formula & space group & case & functional & combined contribution of all gallium atoms to the net spin magnetisation [electrons] & combined contribution of all hydrogen atoms to the net spin magnetisation [electrons] & combined contribution of all phosphorus atoms to the net spin magnetisation [electrons] \\
\hline
zinc-blende GaP & F-43m & vacancy of Ga next to interstitial H, charge 0, spin 1, about C3v symmetry & r²SCAN on HSE06 geometries & 0.14 & 0.04 & 1.82 \\